First-principles data

* AsCrFeO5 in C2/c: PBE+U net moment 0.00 μB/atom
* CrVS2Se2 in P3m1: rev-vdW-DF2 lattice constant a 3.174 Å, lattice constant c 12.24 Å, density 5.051 g/cm³, mean distance to the nearest neighbour 2.364 Å
* Co2CuRu in C2/m: SevenNet-0 (machine-learned potential) (remark: not the ground state) shear modulus (Hill average) 34.66 GPa, Young's modulus (Hill average) 97.70 GPa, Poisson's ratio (Hill average) 0.409, longitudinal speed of sound in a polycrystal 4.812 km/s, transverse speed of sound in a polycrystal 1.885 km/s, elastic Debye temperature 277.7 K
* ordered Sc0.5Ga0.25Al0.25N in P3m1: PBEsol lattice constant a 3.317 Å, lattice constant c 21.04 Å, density 4.021 g/cm³, mean distance to the nearest neighbour 1.973 Å, shortest distance from N to its first shell of neighbours 1.873 Å, longest distance from N to its first shell of neighbours 2.131 Å